DFT results

indium phosphide (InP), +3% axial strain in the [001] direction by SCAN → mh* (harmonic average over directions) 0.146 m₀, energy difference ΔE with respect to the unstrained lattice 4.777 meV/atom, uniaxial stress (tension positive) 2.122 GPa; vs experimental value: unstrained InP (F-43m): hole mass = 0.56 m_e (300 K)
BN [F-43m], +3% biaxial strain in the (110) plane, other dimensions held by GGA-PBEsol → mh* (harmonic average over directions) 0.541 m₀, energy difference ΔE with respect to the unstrained lattice 32.03 meV/atom, ⟨σ∥⟩ (tension positive) 27.71 GPa